Simulation summary

Nb3W2Mo4 in P-3m1, (10-10) surface, 15.5 Å film | DFT (r2SCAN) | avg. NN distance rNN 2.678 Å | slab thickness between the outermost nuclei 14.17 Å | minimum distance between any two atoms 2.477 Å
Sr2ZnNAs in P21/m, (100) facet, 13.0 Å film | hybrid DFT (HSE06) | avg. NN distance rNN 2.305 Å | slab thickness between the outermost nuclei 10.79 Å | minimum distance between any two atoms 1.913 Å
Ta8Ir in I4/mmm, (110) facet, 13.7 Å film | DFT (r2SCAN) | avg. NN distance rNN 2.777 Å | slab thickness between the outermost nuclei 11.34 Å | minimum distance between any two atoms 2.703 Å
Cs2PbCl2Br2 in I4/mmm, (100) facet, 8.4 Å film | hybrid DFT (HSE06) | avg. NN distance rNN 3.086 Å | slab thickness between the outermost nuclei 5.748 Å | minimum distance between any two atoms 2.758 Å
RhNiZn2 in Fm-3m, (110) surface, 8.2 Å film | DFT (r2SCAN) | avg. NN distance rNN 2.512 Å | slab thickness between the outermost nuclei 6.516 Å | minimum distance between any two atoms 2.475 Å
Ag8Zn2Ga, (001) film, about 12 Å thick (on the ordered crystal's own axes), with Au for the outermost Ag | DFT (PBEsol) | avg. NN distance rNN 2.688 Å | geometric thickness (center to center of the outermost atoms) 10.99 Å | nearest-neighbour distance from a substitution site to the rest of the slab 2.581 Å
V3Ru3Ga2 in R3m, (11-20) facet, 6.3 Å film | DFT (r2SCAN) | avg. NN distance rNN 2.482 Å | slab thickness between the outermost nuclei 4.906 Å | minimum distance between any two atoms 2.439 Å
La2PtSn2 in C2/m, (010) facet, 4.6 Å film | DFT (r2SCAN) | avg. NN distance rNN 2.817 Å | slab thickness between the outermost nuclei 3.482 Å | minimum distance between any two atoms 2.748 Å
ScCoPdAl in F-43m, (110) facet, 6.5 Å film | DFT (PBEsol) | avg. NN distance rNN 2.554 Å | slab thickness between the outermost nuclei 4.640 Å | minimum distance between any two atoms 2.417 Å
Nb3N in Pnma, (100) facet, 13.7 Å film | DFT (r2SCAN) | avg. NN distance rNN 2.136 Å | slab thickness between the outermost nuclei 12.39 Å | minimum distance between any two atoms 2.096 Å
Pt2Sn3 in R-3c, (11-20) facet, 10.2 Å film | DFT (r2SCAN) | avg. NN distance rNN 2.600 Å | slab thickness between the outermost nuclei 8.882 Å | minimum distance between any two atoms 2.591 Å
In2Sb4Se4Te5 in Cm, atomically thin sheet, 1 layer | r²SCAN+D3(BJ) | avg. NN distance rNN 2.849 Å | geometric thickness (center to center of the outermost atoms) 7.171 Å | unit-cell edge length a 4.133 Å | lattice parameter b 21.70 Å
ordered BaCd0.5Zn0.5OS in P3m1, (11-20) facet, 8.2 Å film | hybrid DFT (HSE06) | avg. NN distance rNN 2.193 Å | slab thickness between the outermost nuclei 6.507 Å | minimum distance between any two atoms 1.839 Å
Fe4Pt2Pd2Ni, (100) surface slab, about 11 Å thick (on the ordered crystal's own axes), with Ag for the outermost Pd | DFT (PBEsol) | avg. NN distance rNN 2.509 Å | geometric thickness (center to center of the outermost atoms) 9.504 Å | nearest-neighbour distance from a substitution site to the rest of the slab 2.633 Å
HfZrMo, (100) surface slab, about 8 Å thick, with Ti for the outermost Zr | DFT (PBEsol) | avg. NN distance rNN 2.686 Å | geometric thickness (center to center of the outermost atoms) 6.446 Å | nearest-neighbour distance from a substitution site to the rest of the slab 2.578 Å
Ni2AgSn in Ama2, (100) facet, 8.8 Å film | DFT (r2SCAN) | avg. NN distance rNN 2.561 Å | slab thickness between the outermost nuclei 7.290 Å | minimum distance between any two atoms 2.447 Å
TbTlSe2 in R-3m, (11-20) facet, 4.1 Å film | DFT (PBEsol) | avg. NN distance rNN 2.800 Å | slab thickness between the outermost nuclei 2.109 Å | minimum distance between any two atoms 2.706 Å
ordered Hf0.75Zr0.25S2 in R-3m, atomically thin sheet, 1 layer | HSE06+D3 | avg. NN distance rNN 2.538 Å | geometric thickness (center to center of the outermost atoms) 2.873 Å | unit-cell edge length a 7.265 Å
BiNbO4 in Cmc21, (110) surface, 11.3 Å film | DFT (r2SCAN) | avg. NN distance rNN 1.976 Å | slab thickness between the outermost nuclei 10.80 Å | minimum distance between any two atoms 1.762 Å
ordered Ga0.7Al0.3 in C2/m, (110) facet, 3.8 Å film | DFT (r2SCAN) | avg. NN distance rNN 2.631 Å | minimum distance between any two atoms 2.566 Å
Ta5Mo3 in P4/mmm, (110) facet, 11.4 Å film | DFT (r2SCAN) | avg. NN distance rNN 2.716 Å | slab thickness between the outermost nuclei 9.071 Å | minimum distance between any two atoms 2.658 Å
dihafnium selenide, (0001) surface slab, about 12 Å thick, with Sn for the outermost Hf | DFT (PBEsol) | avg. NN distance rNN 2.787 Å | geometric thickness (center to center of the outermost atoms) 10.56 Å | nearest-neighbour distance from a substitution site to the rest of the slab 3.032 Å
NiAgCu3 in R3m, (11-20) facet, 5.2 Å film | DFT (r2SCAN) | avg. NN distance rNN 2.434 Å | slab thickness between the outermost nuclei 4.411 Å | minimum distance between any two atoms 2.328 Å
LuInI6 in C2, atomically thin sheet, 2 layers | HSE06+D3 | avg. NN distance rNN 2.937 Å | geometric thickness (center to center of the outermost atoms) 10.65 Å | mean layer spacing 7.215 Å